Within PBEsol (partly with r2SCAN force constants) + T-matrix, In(C) in beta-SiC (q = +2, spin state 2S = 3) (remark: not checked against measurements; the defect's scattering is probably a little low; a charged defect's resonance can depend on the cell's size; leaves out scattering by the defect's spin or reorientation; from a small supercell, whose images affect the defect strongly) is found to have a lowest-lying phonon scattering resonance frequency, phase-shift derived, sharp or broad of 2.6 THz. Within r2SCAN + T-matrix, In(C) in cubic C in Fd-3m (q = -1) (remark: not checked against measurements) is found to have a lowest-lying phonon scattering resonance frequency, phase-shift derived, sharp or broad of 6.2 THz.